Computed values

| formula | symmetry | case | method | remark | result |
|---|---|---|---|---|---|
| In-Ga-O in the amorphous phase (In:Ga at. ratio 2:1) | - | O atom (bonded to 2 In and 1 Ga; 3.85 Å from the defect) at interstitial H (charge -1; as a hydroxyl; nearest metals Ga at 2.4 Å, In at 2.5 Å, In at 2.7 Å, In at 2.9 Å and In at 3.0 Å) | HSE06 on r2SCAN geometries | such values missed their lab check; a learned potential made the glass; the structure isn't a minimum in HSE06; it may ionize in a larger cell; metals trap two of the electrons, and in HSE06 such forms are almost never as stable as charge +1 | quadrupole coupling C_Q of ¹⁷O 5.06 MHz |
| t-ZrO2:Ga (P42/nmc) with 12.5% Ga on the cation sublattice and 3.12% charge-compensating V_O on the O sublattice | - | clamped to the polar phase's (111) plane at +2% biaxial strain, in its own lowest orientation, one quasi-random Zr28Ga4O62 cell | r2SCAN+rVV10 | this method missed its lab check; the polar phase is strongly distorted; the tetragonal cell is distorted, and is tetragonal only on average | energy relative to the polar Pca21 film -27.3 meV per formula unit |
| sphalerite (zinc monosulfide) | - | Ni incorporated on the Zn sublattice, in its lowest form at each charge | DD-r2SCAN | not checked against measurements | lowest principal value of the elastic dipole (positive if it expands the crystal) (charge -1, Fermi level at the valence band top) -3.5 eV; middle principal value of the elastic dipole (positive if it expands the crystal) (charge -1, Fermi level at the valence band top) -1.7 eV; highest principal value of the elastic dipole (positive if it expands the crystal) (charge -1, Fermi level at the valence band top) -1.7 eV |
| amorphous InGaZnO4 (cooled at 270 K/ps) | - | O atom (bonded to 2 Ga and 2 Zn; 3.51 Å from the defect) at an O vacancy (charge +2; the missing O was bonded to 1 In, 1 Ga and 1 Zn; nearest metals Zn at 1.9 Å, In at 2.2 Å, Zn at 2.5 Å, Ga at 3.1 Å and Zn at 3.4 Å) | DFT-r2SCAN | not checked against measurements; a learned potential made the glass; includes a lasting rearrangement of the glass; without the cell's charged background, about 0.2 eV higher per unit of positive charge; with the core hole its sign may differ | initial-state O 1s binding-energy shift (relative to its element's mean in the defect-free film) 0.42 eV; initial-state O 1s binding-energy shift (relative to the same atom without the defect) 0.04 eV |
| sapphire (aluminum(III) oxide) | - | F incorporated on the O sublattice, net spin 0 μB at charge +1 and 1 μB at charge 0 | HSE06 + one-dimensional multiphonon theory | one charge is never the lowest (negative U); from an extrapolated curve; other routes probably dominate; such values missed their lab check badly, and real capture can be far faster | direct multiphonon capture cross-section at 300 K (electron capture at charge +1) 4.3e-20 cm²; direct multiphonon capture cross-section at 150 K (electron capture at charge +1) 4.8e-24 cm²; direct multiphonon capture cross-section at 450 K (electron capture at charge +1) 4.6e-18 cm²; direct multiphonon capture coefficient at 300 K (electron capture at charge +1) 8.1e-13 cm³/s; activation energy of the capture cross-section near 300 K (electron capture at charge +1) 0.33 eV |
| a single Nb adatom on bare RuAl(110) | - | - | rev-vdW-DF2 | the same calculation in r2SCAN+rVV10 missed its lab check on barriers | hopping diffusion barrier in the easiest direction 1.482 eV |
| the reaction CH3CH2OH* → CH3CH2O* + H* on Ru(0001) precovered with 2.5 acac per nm² | - | 1.59 nm² cell, acac: acetylacetonate | rev-vdW-DF2 | this method missed its lab check on clean surfaces' barriers; the barrier may be too high, as the path starts above the reactants' lowest state; any barrier to entering the layer is left out | energy of the transition state relative to the gas-phase reactant 0.05 eV |
| α-cristobalite SiO2(101) with 4.9 single silanols per nm² | - | reaction O-SiF3* + H2O → O-SiF2(OH)* + HF (co-reactant's ligand exchange; following O-H* + SiF4 → O-SiF3* + HF; the grafted Si is bonded to one O of the surface), 1.63 nm² cell | r2SCAN+rVV10 | - | highest occupied level of the slab (after the step, with any gaseous product gone, relative to vacuum) -8.20 eV; lowest unoccupied level of the slab (after the step, with any gaseous product gone, relative to vacuum) -1.66 eV; change in the cell's outward dipole (after the step, with any gaseous product gone, from the surface before the step) -0.07 e Å |
| amorphous InGaZnO_x (In/Ga/Zn molar ratio 2/3/1) | - | H atom (of a hydroxyl; nearest O at 0.978 and 1.96 Å; its O has Ga at 2.03 Å (which has 5 O), Ga at 2.05 Å (6 O), Ga at 2.28 Å (6 O)) at interstitial H (charge +1; as a hydroxyl; nearest metals Ga at 2.4 Å, Ga at 2.5 Å, In at 2.7 Å, Ga at 2.9 Å and Ga at 3.0 Å) | DFT-r2SCAN | such values missed their lab check, which had only other elements; a learned potential made the glass | quadrupole coupling C_Q of ²H 0.253 MHz; field-gradient asymmetry η 0.09 |
| Si2H6 decomposition (Si2H6* → 2 SiH3*) on Ni/Si-terminated NiSi(111) predosed with 1.7 CH2CHCH2 per nm² | - | 1.16 nm² cell | optB88-vdW//rev-vdW-DF2 | not checked against measurements; an adsorbed state may be short-lived; it may split as it lands | reaction energy (each species adsorbed separately) -1.35 eV |
| initially bare bixbyite Y2O3(111), after replacing 3.1 O per nm² by S | - | reaction O(surface) + H2S(g) → S(surface) + H2O(g), 1.94 nm² cell | rev-vdW-DF2//r2SCAN+rVV10 | not checked against measurements | mean reaction energy (from zero up to this coverage) 0.04 eV; mean reaction energy (from 1.5 per nm² up to this coverage) 0.19 eV |
| MeOH adsorbed on bare rutile GeO2(110) | - | coverage 0.93 per nm², intact | r2SCAN+rVV10 | depends on the slab's thickness | adsorption energy (negative if bound) -1.75 eV |
| interstitial H near the interface of SiO2 on Ge(001) | - | 0.4 Å into the amorphous SiO2 from interface 2, bonded to 1 O at charge +1, bonded to 1 O at charge -1, Fermi level at the VBM of Ge, against H2 molecules | DFT-HSE06 | one site in one model; includes a wider rearrangement of the stack; its rebonding leaves an atom further out short of a bond; the H stays a proton, with its electrons on the stack's own atoms; its depth differs with its charge; not checked against measurements | formation energy (charge -1) 0.99 eV |
| the reaction Cu(hfac)(vtms)* → Cu(hfac)* + vtms* on Al-terminated θ-CuAl2(001) precovered with 5.5 C2H5 per nm² | - | 1.83 nm² cell, hfac: hexafluoroacetylacetonate, vtms: vinyltrimethylsilane, SiC5H12 | r2SCAN+rVV10//rev-vdW-DF2 | the same calculation in rev-vdW-DF2 missed its lab check on clean surfaces' barriers; the surface itself rearranges; no saddle was found on the path | energy of the proposed path's top relative to the gas-phase reactant 0.38 eV |
| SiBrCl2* → SiBrCl* + Cl* on the Sc/Si-terminated ScSi(010) surface (lattice constants c < a < b) | - | - | rev-vdW-DF2 | this method missed its lab check; the barrier may be too low, as DFT didn't follow the whole path | activation barrier from the adsorbed reactant 0.08 eV |
| wurtzite-phase ZnO (0001) layer between two grounded Mo-terminated MoN (0001) contacts | - | 8 cation planes thick, NiAs-type MoN strained to fit the film, single domain | r2SCAN+rVV10 | not checked against measurements; an interface reacted; a band edge is near the Fermi level in r2SCAN+rVV10, so carriers may spill into the film | out-of-plane zero-field polarization of the structure in the film's middle (counted from the layered hexagonal structure) 84.6 μC/cm²; electric displacement field in the film's middle 84.0 μC/cm² |
| the reaction W(CH3)6(g) + (CH3)2NNH2(g) → W(s) + CH3NCH2(g) + HCN(g) + 5 CH4(g) | - | - | rev-vdW-DF2 | this method missed its lab check, putting depositions too far uphill | electronic reaction energy -4.31 eV; reaction free energy with each gas at 1 bar (200 °C) -7.81 eV; reaction free energy with each gas at 1 bar (300 °C) -8.48 eV; reaction free energy with each gas at 1 bar (400 °C) -9.14 eV |
| wurtzite gallium mononitride | #186 | B–Mn complex (B(Ga)–Mn(Ga)), charge +2, spin 1, about Cs symmetry, nucleus: Mn with 4 N at 1.69 to 1.85 Å, part of the defect and with the most spin | DD-PBE0 on HSE06 geometries | not checked against measurements | quadrupole coupling eQVzz/h of ⁵⁵Mn 21.1 MHz |
| AlCTi2 | #194 | F at an interstitial site, under 1 bar of F2, if no compound forms | PBEsol on rescaled r2SCAN geometries | not checked against measurements; beyond the dilute limit, so only a formal value | log10 of the solubility in F atoms per host atom (100 °C) 35.8; log10 of the solubility in F atoms per host atom (400 °C) 18.0; log10 of the solubility in F atoms per host atom (800 °C) 9.8 |
| Al-N bond oxidation in an aqueous medium with H2O2 as the oxidizing agent (AlN represented by an Al(OH)2(H2O)-NH2 cluster) | - | 3 further explicit waters, etchant at 1 mol/L, multistep oxidation | ωB97M-V/C-PCM//B3LYP-D4 | this method missed its lab check; probably too high, as this functional overestimates saddles with a long O-O bond; includes the metal's uptake of water; the metal may hold too few waters | Gibbs energy of the second transition state relative to the separated reactants (N-O forms, Al-N breaks, O-O breaks and H transfer, 25 °C) 138.2 kJ/mol |
| pristine (10-10) face of AlN | - | ordered monolayer of the phosphonic acid C6H2F5O3P (R-PO(OH)2 → RPO3H* + H*, R = pentafluorophenyl, H* on a surface anion) | rev-vdW-DF2 | not checked against measurements; a small difference, which magnifies errors; at one density or more, protons moved, so the layer isn't quite the equation's product; at one density or more, the molecules pull a cation off the surface, and may etch it | reaction energy per added molecule (on going from 3.24 to 4.32 per nm², negative if favourable) -2.3 eV |
| Si28B6P4O75 model of BPSG with three B and two P for every 14 Si | - | reaction B-O + H2S → B-SH + H-O of one molecule with one B-O bond, at one 1.36 Å bond picked as typical, with the attacked B bonded to 3 O, and the leaving O to 1 B and 1 Si at an angle of 137° to the bond | r2SCAN on r2SCAN+rVV10 geometries | the same calculation in r2SCAN+rVV10 missed its lab check on reaction energies; the glass is a bond-switching model; the attacked bond doesn't fully break | reaction energy (from the free gas and the empty glass, negative if favourable) 1.25 eV |
| elemental tantalum (Ta) | #229 | random distribution of Nb on the Ta sublattice, 6.0 per 100 lattice sites | DFT-PBEsol | - | root-mean-square displacement of the atoms from their lattice sites 0.01 Å; largest principal strain against the perfect crystal at equal volume (in any cell, uncertain by up to 2 points) 0.1 % |
| iridium (Ir) | #225 | decohesion at a (111) layer of titanium atoms substituting for iridium, 3.91 Ti per nm² or 1 per 4 primitive cells of the plane, neutral cell, cut between atomic planes 2.22 Å apart, with Ti on the relaxed surface after cleaving | DFT-r2SCAN | - | Bader charge of Ti 1.58 e; shortest Ti-Ir distance 2.718 Å; height of Ti above the outermost host atom 0.08 Å |
| Sb-substituted rutile GeO2 (P42/mnm) ([Sb] = 7.5×10²⁰ cm⁻³, 2.08% of Ge sites) | - | periodic array of neutral dopants, at the undoped r2SCAN lattice, no spin-orbit coupling | DFT-r2SCAN | the same calculation in HSE06 missed its lab check | calculated change in the band gap (undoped host with as many electrons in jellium) 0.001 eV; rise of the absorption edge (undoped host with as many electrons in jellium) 1.050 eV; optical effective mass (undoped host with as many electrons in jellium) 0.412 m_e; unscreened plasma energy (undoped host with as many electrons in jellium) 1.58 eV |
| 4H-SiC (P63mc) doped with thallium to 3.0×10²¹ cm⁻³ (6.25% of the carbon sites) | - | periodic array of neutral dopants, site beside 4 Si (hexagonal), at the undoped r2SCAN lattice, site symmetry 3m, no spin-orbit coupling | TASK on r2SCAN geometries | not checked against measurements; the structure may be peculiar to so small a cell; another form is close in energy, and other methods may prefer it; the conduction band edge is ill-defined | shift on doping of the fourth-lowest level into which the conduction band edge splits 0.523 eV; spectral weight of the fourth-lowest level into which the conduction band edge splits 13 % |
| surface reaction BOC(CH3)(CHC(CH3)(O))(ads) → acac(ads) + B(ads) on Rh(100) | - | acac: acetylacetonate | optB88-vdW//rev-vdW-DF2 | the same calculation in rev-vdW-DF2 missed its lab check | activation barrier from the adsorbed reactant 1.16 eV |
| Mo | Im-3m | randomly placed Hf atoms on Mo sites, 12.0 per 100 lattice sites, atoms at rest, averaged over directions | PBEsol + Kubo-Greenwood | - | residual resistivity 11.3 μΩ cm; residual resistivity per defect concentration 0.94 μΩ cm per % of sites |
| amorphous In-Ga-Zn oxide (In:Ga:Zn = 2:1:2) | - | O atom (bonded to 2 Ga and 1 Zn; 3.50 Å from the defect) at interstitial H (charge -1; as a hydroxyl; nearest metals Ga at 2.3 Å, Ga at 2.5 Å, Ga at 2.6 Å, Zn at 2.6 Å and In at 2.6 Å) | LAK on r2SCAN geometries | such values missed their lab check; a learned potential made the glass; metals trap two of the electrons, and in HSE06 such forms are almost never as stable as charge +1; includes a lasting rearrangement of the glass | quadrupole coupling C_Q of ¹⁷O 4.00 MHz |
| polar orthorhombic Hf0.5Zr0.5O2 (space group Pca2_1) with 3.12% of the cations replaced by Y and 1.56% of the anions replaced by F | - | stress-free, one quasi-random Zr16Hf15YO63F cell, single domain, axis 1 the long one and 3 along the polarization as counted from fluorite | DFT-PBEsol | not checked against measurements | elastic constant C11 372 GPa; elastic constant C22 382 GPa; elastic constant C33 372 GPa; elastic constant C23 128 GPa; elastic constant C13 115 GPa; elastic constant C12 148 GPa |
| reaction TiF4* + SiH3* → TiF3* + SiH3F* on Si/Ti-terminated C54-TiSi2(131) (axes a < b < c) | - | - | harmonic transition-state theory on RPBE//rev-vdW-DF2 | - | log10 of the forward rate constant in s⁻¹ (200 °C, per site at unit coverages) 0.6; log10 of the forward rate constant in s⁻¹ (300 °C, per site at unit coverages) 2.8; log10 of the forward rate constant in s⁻¹ (400 °C, per site at unit coverages) 4.4; log10 of the backward rate constant in s⁻¹ (300 °C, per site at unit coverages) 4.4 |
| gas-phase addition Nb((CH3)3CN)(N(CH3)2)3 + BCl3 → Nb(BCl2NC(CH3)3)(N(CH3)2)3Cl | - | - | transition-state theory with Eckart tunneling on r2SCAN-D4//ωB97X-D3(BJ) | not checked against measurements; overstated, as the saddle lies below the reactants; may be far slower at low pressure | log10 of the rate constant in cm³ molecule⁻¹ s⁻¹ (100 °C, high-pressure limit) -15.4; log10 of the rate constant in cm³ molecule⁻¹ s⁻¹ (200 °C, high-pressure limit) -15.5; log10 of the rate constant in cm³ molecule⁻¹ s⁻¹ (300 °C, high-pressure limit) -15.5; log10 of the rate constant in cm³ molecule⁻¹ s⁻¹ (400 °C, high-pressure limit) -15.4 |